Task: estimate the r²SCAN result for Sc7Ti3B12N3Cl (P3m1).
Answer: G 180 GPa and elastic modulus 412 GPa